Q: What does CCSD(T)//ωB97X-D3(BJ) give for gaseous Al(CH2tBu)Cl2 (name: dichloro(neopentyl)aluminium) (remark: not checked against measurements)?
A: The electron affinity E(optimized neutral) − E(optimized anion) is 0.88 eV and the vertical detachment energy (VDE) of the anion is 1.95 eV.

Q: What does r2SCAN-D4//ωB97X-D3(BJ) give for gaseous Cr(CO)5(PH3) (name: pentacarbonyl(phosphine)chromium) (remark: not checked against measurements)?
A: The AEA (anion consists of loosely bound fragments) is 1.05 eV and the vertical detachment energy of the anion (weakly bound fragments) is 2.52 eV.

Q: What does B2GP-PLYP-D3(BJ)//ωB97X-D3(BJ) give for gaseous MgH(NiPr2) (name: (diisopropylamido)hydridomagnesium) (remark: not checked against measurements; the ion is at best metastable)?
A: The electron affinity E(optimized neutral) − E(optimized anion) is 0.00 eV and the vertical detachment energy (VDE) of the anion is 0.80 eV.

Task: estimate the CCSD(T)//ωB97X-D3(BJ) result for gaseous BH2(AsH3) (name: (arsine)dihydridoboron) (remark: not checked against measurements; the neutral has a lower form; this method's vertical and adiabatic electronic energies are in an impossible order, so at least one is poor).
Answer: adiabatic electron affinity (rearranged anion) 3.49 eV

Task: estimate the PBE0-D3(BJ)//ωB97X-D3(BJ) result for gaseous Cr(CO)5(SMe2) (name: pentacarbonyl(dimethyl sulfide)chromium) (remark: not checked against measurements).
Answer: AEA (anion consists of loosely bound fragments) 1.01 eV and vertical detachment energy of the anion (weakly bound fragments) 2.65 eV

Task: estimate the ωB97M-V//ωB97X-D3(BJ) result for gaseous Fe(iPr-amd)2 (name: bis(N,N'-diisopropylacetamidinato)iron) (remark: not checked against measurements; more diffuse functions might bind the anion more; the ion is at best metastable).
Answer: electron affinity E(optimized neutral) − E(optimized anion) -0.28 eV and vertical detachment energy (VDE) of the anion 0.02 eV

Q: What does ωB97M-V//ωB97X-D3(BJ) give for gaseous MoCl4(NCMe) (name: (acetonitrile)tetrachloromolybdenum) (remark: not checked against measurements; the ion may have a lower form)?
A: The electron affinity E(optimized neutral) − E(optimized anion) is 2.57 eV.

Task: estimate the ωB97M-V//ωB97X-D3(BJ) result for gaseous ZrO (name: zirconium monoxide) (remark: a ground state's spin is unsure; spin-contaminated).
Answer: electron affinity E(optimized neutral) − E(optimized anion) 1.12 eV

Q: What does ωB97M-V//ωB97X-D3(BJ) give for gaseous Ti(NMe2)2(OSiH3) (name: bis(dimethylamido)(siloxo)titanium) (remark: not checked against measurements; a ground state's spin is unsure)?
A: The electron affinity E(optimized neutral) − E(optimized anion) is 0.26 eV.

Task: estimate the CCSD(T)//ωB97X-D3(BJ) result for gaseous Ni(CO)4 (name: tetracarbonylnickel) (remark: the ion is at best metastable).
Answer: electron affinity E(optimized neutral) − E(optimized anion) -0.13 eV

Task: estimate the ωB97M-V//ωB97X-D3(BJ) result for gaseous Cr(CO)3(NMe3) (name: tricarbonyl(trimethylamine)chromium) (remark: not checked against measurements).
Answer: electron affinity E(optimized neutral) − E(optimized anion) 0.34 eV

Q: What does CCSD(T)//ωB97X-D3(BJ) give for gaseous SiH(NiPr2) (name: (diisopropylamido)hydridosilicon) (remark: not checked against measurements; more diffuse functions might bind the anion more)?
A: The electron affinity E(optimized neutral) − E(optimized anion) is 0.07 eV and the vertical detachment energy (VDE) of the anion is 0.11 eV.

Q: What does B2GP-PLYP-D3(BJ)//ωB97X-D3(BJ) give for gaseous W(CO)5(NH3) (name: amminepentacarbonyltungsten) (remark: not checked against measurements; another form is lower in this method)?
A: The AEA (anion consists of loosely bound fragments) is 0.82 eV and the vertical detachment energy of the anion (weakly bound fragments) is 2.24 eV.

Q: What does ωB97M-V//ωB97X-D3(BJ) give for gaseous VCl2(NHtBu) (name: (tert-butylamido)dichlorovanadium) (remark: not checked against measurements)?
A: The adiabatic electron affinity (rearranged anion) is 1.95 eV.

Q: What does B2GP-PLYP-D3(BJ)//ωB97X-D3(BJ) give for gaseous HfH2 (name: hafnium dihydride) (remark: this method's mean absolute error is over its lab check's limit; spin-contaminated)?
A: The electron affinity E(optimized neutral) − E(optimized anion) is 0.51 eV.

Q: What does ωB97M-V//ωB97X-D3(BJ) give for gaseous Zr(NMe2)2(O2CH) (name: bis(dimethylamido)(formato)zirconium) (remark: not checked against measurements)?
A: The electron affinity E(optimized neutral) − E(optimized anion) is 0.24 eV.

Task: estimate the ωB97M-V//ωB97X-D3(BJ) result for gaseous WCl4(NiPr2) (name: tetrachloro(diisopropylamido)tungsten) (remark: not checked against measurements).
Answer: electron affinity E(optimized neutral) − E(optimized anion) 2.85 eV

Task: estimate the r2SCAN-D4//ωB97X-D3(BJ) result for gaseous FeCpMe(CO)2 (name: dicarbonyl(cyclopentadienyl)(methyl)iron) (remark: not checked against measurements; the double hybrid and the other functionals disagree).
Answer: electron affinity E(optimized neutral) − E(optimized anion) 0.43 eV

Q: What does PBE0-D3(BJ)//ωB97X-D3(BJ) give for gaseous Y(OAc)3 (name: tris(acetato)yttrium) (remark: not checked against measurements; the ion is at best metastable)?
A: The electron affinity E(optimized neutral) − E(optimized anion) is -0.21 eV and the vertical detachment energy (VDE) of the anion is 0.62 eV.